Simulation summary

crystal; space group; theory; result
Be3ZnSeTe3; Pmm2; PET-MAD-S 1.6 (machine-learned potential); "GH 38.00 GPa; Hill-averaged Young's modulus 93.01 GPa; ν_VRH 0.224; polycrystalline longitudinal elastic wave velocity vl 4.575 km/s; vt (polycrystal) 2.729 km/s; θD from the mean sound velocity 318.4 K"
TaW3S5Se3; P3m1; r2SCAN+D3(BJ); electronic density of states near the Fermi level (within about 0.4 eV) 0.182 states/eV per atom
BaSr3S2H4; Cm, no. 8; r2SCAN; compression modulus 41 GPa
SrCaAu2Sn2; P-3m1, no. 164; PBEsol; mean atomic volume 24.7 Å³ per atom